Computed values

formula & symmetry & system & theory & remark & surface energy [J/m²] \\
\hline
ScSi3 & #63 & (150) surface plane & r2SCAN meta-GGA & - & 1.1 \\
CuHg2AlS4 & I-4 & (101) surface & r2SCAN meta-GGA & perhaps lowered by a distortion & 0.5 \\
Sm3GaS6 & Pnnm & (100) surface & r2SCAN meta-GGA & - & 0.8 \\
Nb5Si3 & I4/mcm & (211) surface & r2SCAN meta-GGA & - & 2.5 \\
AgMgGaTe3 & #122 & (110) surface plane & r2SCAN meta-GGA & - & 0.3 \\
La5Te3 & Pnma & (010) surface & r2SCAN meta-GGA & - & 0.6 \\
Hf3NbO & #221 & (310) surface plane & r2SCAN+rVV10 & - & 2.4 \\
Ni2Pt3 & #2 & (013) surface plane & r2SCAN meta-GGA & - & 1.7 \\
delta-NiIn & Pm-3m & (221) surface, no spin & r2SCAN meta-GGA & - & 1.2 \\
Be2Ge2AsP3 & C2 & (210) surface & r2SCAN+rVV10 & - & 1.3 \\
Sc2CoAgSn2 & #26 & (102) surface plane & r2SCAN+rVV10 & - & 1.4 \\
Zr5Rh2In4 & #55 & (041) surface plane & r2SCAN meta-GGA & - & 1.5 \\